First-principles data

DFT (r2SCAN) gives the (201) Al1 Mo1 Ta1 W1 surface (Pmmm, #47) a surface energy of 2.82 J/m2.
DFT (r2SCAN) predicts that the (101) surface of Sr20Ge11 (Amm2) has a surface energy of 0.58 J/m2.
DFT (r2SCAN) gives the (100) surface of Nb4CoGa (P4/mcc) (no spin) a surface energy of 2.46 J/m2.
DFT (r2SCAN) gives the (301) Al13 Cu3 Mo6 Zn2 surface (Pmmm, #47) a surface energy of 2.11 J/m2.
DFT (r2SCAN) gives the (111) Mo2 O6 Rh1 surface (P42/mnm, #136) a surface energy of 1.26 J/m2.
r2SCAN+rVV10 predicts that the (103) Bi2 Mg1 Te4 surface (C2/m, #12) has a surface energy of 0.33 J/m2.
DFT (r2SCAN) predicts that the (310) As1 Te2 Zn3 surface (Cmc21, #36) has a surface energy of 0.30 J/m2.
DFT (r2SCAN) gives the (100) Heusler AgAuZn2 surface a surface energy of 1.01 J/m2.
DFT (r2SCAN) predicts that the (2-10) H1 N5 Sc2 Ti1 W1 surface (P1, #1) has a surface energy of 1.12 J/m2.
DFT (r2SCAN) predicts that the (0001) P2 Sc2 Se2 Tl1 Zr1 surface (R-3m, #166) has a surface energy of 0.18 J/m2.
r2SCAN+D4 predicts that the (0001) Bi1 Se1 surface (R-3m, #166) has a surface energy of 0.16 J/m2.
DFT (PBEsol) predicts that the (001) Au2 Hf2 Ta5 Ti1 surface (Pmma, #51) has a surface energy of 1.66 J/m2.
DFT (r2SCAN) gives the (102) surface of ZnGa2GeAs4 (I-4) a surface energy of 0.72 J/m2.
DFT (PBEsol) gives the (110) surface of RhZnAl (I4mm) a surface energy of 1.36 J/m2.
DFT (r2SCAN) gives the (22-3) surface of Li2Ta5Ru3Ir3Al2Sn3 (C2) (remark: may be polar) a surface energy of 2.18 J/m2.
r2SCAN+rVV10 predicts that the (11-20) ordered In0.6Ga0.4As surface (R3m, #160) has a surface energy of 0.69 J/m2.
DFT (r2SCAN) predicts that the (20-23) surface of Hf2TaW3 (P63/mmc) has a surface energy of 3.09 J/m2.
DFT (r2SCAN) predicts that the (0001) C1 Ga2 Ta2 surface (P-3m1, #164) has a surface energy of 1.08 J/m2.
r2SCAN+rVV10 gives the (110) ordered Mg0.5Hg0.25Zn0.25Se surface (I-42m, #121) a surface energy of 0.52 J/m2.
DFT (r2SCAN) gives the (10-17) surface of Mg2Ni3Cu (R-3m) (no spin) a surface energy of 1.74 J/m2.
DFT (r2SCAN) predicts that the (230) Cu1 Hg1 Li3 S8 Si1 Sn1 Zn1 surface (P1, #1) (remark: perhaps lowered by a distortion) has a surface energy of 0.34 J/m2.
DFT (r2SCAN) gives the (021) Be2 O5 Y2 surface (C2/c, #15) a surface energy of 1.32 J/m2.
r2SCAN+rVV10 gives the (100) surface of Rb2Cd2BrCl5 (Pmc21) a surface energy of 0.30 J/m2.
r2SCAN+rVV10 predicts that the (10-11) Pb13 S14 Tc1 surface (R-3, #148) has a surface energy of 0.44 J/m2.